- SiO2(101) surface (α-cristobalite) bearing 4.9 OH/nm² as single silanols, reaction O-Ni(C5H5)* + HCOOH → O-Ni(O2CH)* + CpH (co-reactant's ligand exchange; following O-H* + NiCp2 → O-Ni(C5H5)* + CpH; the grafted Ni is bonded to one O of the surface), 1.63 nm² cell: transition-state theory on HSE06-D3(BJ)//r2SCAN+rVV10 (remark: r2SCAN+rVV10 missed its lab check on barriers; a barrierless path may exist; a higher saddle may lie on the way; a spin crossing wasn't calculated; the products lie above the transition state) log10(rate/s⁻¹) per free site from the gas at 1 Torr, 100 °C -5.3, log10(rate/s⁻¹) per free site from the gas at 1 Torr, 200 °C -4.2, log10(rate/s⁻¹) per free site from the gas at 1 Torr, 300 °C -3.5, log10(rate/s⁻¹) per free site from the gas at 1 Torr, 400 °C -2.9, log10(k/s⁻¹) from the adsorbed state at 100 °C -3.6, log10(k/s⁻¹) from the adsorbed state at 200 °C -0.3
- H-covered Si(111), reaction GaCH3(g) + H* → GaH(CH3)* (insertion in a surface bond) at a surface Si atom, 1.15 nm² cell: transition-state theory on HSE06-D3(BJ)//r2SCAN+rVV10 (remark: not checked against measurements) log10(rate/s⁻¹) per free site from the gas at 1 Torr, 400 °C 0.2, log10(rate/s⁻¹) per free site from the gas at 1 Torr, 600 °C 0.7, log10(rate/s⁻¹) per free site from the gas at 1 Torr, 800 °C 1.0, log10(rate/s⁻¹) per free site from the gas at 1 Torr, 1000 °C 1.2, log10(k/s⁻¹) from the adsorbed state at 400 °C 7.6, log10(k/s⁻¹) from the adsorbed state at 600 °C 8.6
- Ge(100)-(2×1) with one SH and one H per dimer, all SH on the same side of the dimer row, reaction S-H* + InMe3 → S-InMe2* + CH4 (first ligand exchange), 1.28 nm² cell: transition-state theory on ωB97M-V//r2SCAN+rVV10 with a CCSD(T) cluster correction (remark: r2SCAN+rVV10 missed its lab check on barriers) log10(rate/s⁻¹) per free site from the gas at 1 Torr, 100 °C -1.7, log10(rate/s⁻¹) per free site from the gas at 1 Torr, 200 °C -1.5, log10(rate/s⁻¹) per free site from the gas at 1 Torr, 300 °C -1.3, log10(rate/s⁻¹) per free site from the gas at 1 Torr, 400 °C -1.2, log10(k/s⁻¹) from the adsorbed state at 100 °C 2.2, log10(k/s⁻¹) from the adsorbed state at 200 °C 4.4
- β-Si3N4(0001) with 6.0 NH2 and 6.0 NH per nm², reaction N-Si(SiCl3)(NH2)2* + NH3 → N-Si(NH2)3* + SiHCl3 (co-reactant's ligand exchange; following N-H* + Si2Cl6 → N-Si(SiCl3)Cl2* + HCl and then N-Si(SiCl3)Cl2* + NH3 → N-Si(SiCl3)Cl(NH2)* + HCl and then N-Si(SiCl3)Cl(NH2)* + NH3 → N-Si(SiCl3)(NH2)2* + HCl; the grafted Si is bonded to one NH of the surface; SiCl3 = trichlorosilyl), 1.50 nm² cell: transition-state theory on RPBE//r2SCAN+rVV10 (remark: r2SCAN+rVV10 missed its lab check on barriers) log10(r/s⁻¹) per free site from the gas at 1 Torr and 100 °C -11.0, log10(r/s⁻¹) per free site from the gas at 1 Torr and 200 °C -8.4, log10(r/s⁻¹) per free site from the gas at 1 Torr and 300 °C -6.7, log10(r/s⁻¹) per free site from the gas at 1 Torr and 400 °C -5.5